rhombohedral MoS2, two-dimensional (2D) nanosheet, 1L / DFT (PBEsol) / me*: 0.44 m₀